First-principles data

Crystal; Symmetry; Functional; Nearest neighbours (Si–N) [Å]; Nearest neighbours (Ba–N) [Å]
Ba5Si2N6; #15; r2SCAN meta-GGA; 1.74; 2.62